Computed values

Within rev-vdW-DF2, Zr(N(CH3)2)3Cp adsorbed on Si-terminated ZrSi2(021) (axes c < a < b) is found to have a zero-point energy change on adsorption of 0.08 eV, a net Bader charge on the adsorbate of -0.09 e, a work function change on adsorption (one adsorbate per 1.53 nm²) of -1.41 eV and a highest harmonic wavenumber of the adsorbate of 3150 cm-1.